DFT results

HSE06+D3(BJ) gives Ca₁₂N₄As₃P (#6) (remark: doubtful: it includes the strain energy of another functional's geometry) an energy of mixing ΔE_mix (reference states: Ca₃NAs and Ca₃NP, both in space group Pnma) of 1.045 meV/atom.

GGA-PBEsol predicts that Sc₃Al₂N₅ (#12) has an a of 10.14 Å, a lattice parameter b of 3.063 Å and a c-axis lattice parameter of 7.473 Å.

RPBE gives a RuO₂(001) slab (#205) (9.6 Å film) an electron work function of 4.8 eV. Experiment gives RuO2 (tetragonal, P42/mnm) a work function of 5.2 eV.

HSE06@PBE predicts that a WZ AlAs(112̄0) slab (8.0 Å film) has an ionization potential of 5.9 eV. In the lab, AlAs (F-43m) shows an ionisation energy of 6 eV.

HSE06 hybrid DFT predicts that the neutral O vacancy in periclase (MgO) (32-atom cell) has a calculated maximum bandgap in the neighbourhood of the Fermi energy of 4.273 eV and a calculated occupied-unoccupied gap of 4.273 eV. In the lab, undoped MgO (Fm-3m) shows a band gap of 7.6 eV.

GGA-PBE predicts that Li₂AlInW₄O₁₆ (#5) has a mean Al–neighbor distance (6 nearest neighbors) of 1.976 Å and a mean In–neighbor distance (6 nearest neighbors) of 2.148 Å.

MACE-MPA-0+D3(BJ) (machine-learned potential) gives an atomically thin sheet of Al₇GaTe₄Se₄ (remark: doubtful: the cell and its end members may not have kept one structure) an alloy formation energy referenced to the corresponding Ga₂TeSe and Al₂TeSe sheets of -12.30 meV/atom.

PBE0 gives In₂GaAlAs₄ (#25) a calculated bandgap energy of 1.8 eV.